First-principles data

PBEsol ΔSCF on r2SCAN geometries gives the F_S–H_i center in molybdenite (molybdenum(IV) sulfide) [No. 194] (2H polytype, at the measured lattice, charge 0, atom: S with 3 Mo at 2.39 to 2.41 Å, 3.7 Å from the defect) (remark: such values missed their lab check, which had only other elements) a S 2p XPS chemical shift relative to the defect-free host of -0.13 eV.

r2SCAN ΔSCF predicts that a S_Si center in 4H-silicon carbide (4H polytype, charge 0, on the Si site with 4 C at 1.88 to 1.89 Å, atom: S with 3 C at 1.80 to 1.81 Å, part of the defect) (remark: such values missed their lab check, which had only other elements) has a S 2p binding energy minus that of sulfur substituting for carbon in charge state +2 of -0.14 eV, a S 2p BE shift due to initial-state effects, relative to the S-on-C defect at q = +2 of -0.02 eV and a core-hole screening contribution to the S 2p binding-energy shift with respect to substitutional S_C with charge +2 of -0.12 eV.